crystal & space group & system & method & result \\
\hline
Mn4UP2 & #136 & - & DFT-HSE06 & calculated band gap 0.00 eV \\
SnPd8As2(100) surface & #2 & 13.4 Å thin film & r²SCAN+D3(BJ)-ATM & density of states within about 0.2 eV of the Fermi level 0.409 states/eV per atom \\